The (001) surface of SrPtIn (P213) (10.5 Å film) was studied in vdW-DF3-opt1, where its density of electronic states g(E) within roughly 0.2 eV on either side of the Fermi level equals 0.496 states/eV per atom. BaSrAu4(100) (Immm, No. 71) (4.7 Å slab) was studied in HSE06 (remark: doubtful), where its density of electronic states g(E) within roughly 0.2 eV on either side of the Fermi level equals 0.325 states/eV per atom. Within r2SCAN+rVV10, the (10-10) surface of Ca2Au6Sb (P-3m1) (11.0 Å film) is found to have a density of electronic states g(E) within roughly 0.2 eV on either side of the Fermi level of 0.330 states/eV per atom. Within r2SCAN+SOC, La2Rh(11-20) (R-3m, No. 166) (4.2 Å slab) is found to have a density of electronic states g(E) within roughly 0.2 eV on either side of the Fermi level of 1.474 states/eV per atom. Within PBEsol, CaRuBN(100) (P4/nmm, No. 129) (5.4 Å slab) is found to have a density of electronic states g(E) within roughly 0.2 eV on either side of the Fermi level of 0.671 states/eV per atom. The (101) surface of La4YSn3 (I4/mcm) (11.1 Å film) was studied in r2SCAN, where its density of electronic states g(E) within roughly 0.2 eV on either side of the Fermi level equals 1.005 states/eV per atom. Ge5Si4C (R3m) was studied in HSE06, where its density of electronic states g(E) within roughly 0.2 eV on either side of the Fermi level equals 0.030 states/eV per atom. Y8IrZn2(110) (C2/m, No. 12) (14.5 Å slab) was studied in HSE06, where its density of electronic states g(E) within roughly 0.2 eV on either side of the Fermi level equals 0.652 states/eV per atom. MgY3Ir3Zn2 (Amm2, No. 38) was studied in HSE06, where its density of electronic states g(E) within roughly 0.2 eV on either side of the Fermi level equals 0.406 states/eV per atom. Within r2SCAN+SOC, Sc2RuIr (Fm-3m, No. 225) is found to have a density of electronic states g(E) within roughly 0.2 eV on either side of the Fermi level of 0.447 states/eV per atom and a mean magnitude of the group velocity on the Fermi surface of 7.168 10⁵ m/s. Within HSE06, the (010) surface of Ti2TaNbO8 (Immm) (9.9 Å film) is found to have a density of electronic states g(E) within roughly 0.2 eV on either side of the Fermi level of 0.085 states/eV per atom, an electron spin polarization in an energy window around E_F of 99.98 % and a max. atomic spin moment m_s of 0.756 μ_B. Within r2SCAN+SOC, PtCuAl (F-43m, No. 216) is found to have a density of electronic states g(E) within roughly 0.2 eV on either side of the Fermi level of 0.339 states/eV per atom and a mean magnitude of the group velocity on the Fermi surface of 8.743 10⁵ m/s. The (110) surface of MoGaO4 (I41md) (6.9 Å film) was studied in PBEsol, where its density of electronic states g(E) within roughly 0.2 eV on either side of the Fermi level equals 0.300 states/eV per atom, its electron spin polarization in an energy window around E_F equals -2.60 % and its max. atomic spin moment m_s equals 0.759 μ_B. Ru2Co(11-20) (P-6m2, No. 187) (4.0 Å slab) was studied in BLYP, where its density of electronic states g(E) within roughly 0.2 eV on either side of the Fermi level equals 1.567 states/eV per atom, its electron spin polarization in an energy window around E_F equals -6.31 % and its max. atomic spin moment m_s equals 1.718 μ_B. Within r2SCAN+D3(BJ)-ATM, the (001) surface of Ti3V2N4 (C2/m) (12.4 Å film) is found to have a density of electronic states g(E) within roughly 0.2 eV on either side of the Fermi level of 0.581 states/eV per atom. Within PBEsol, Hf2TiMoSi2(010) (P21/m, No. 11) (10.5 Å slab) is found to have a density of electronic states g(E) within roughly 0.2 eV on either side of the Fermi level of 0.812 states/eV per atom.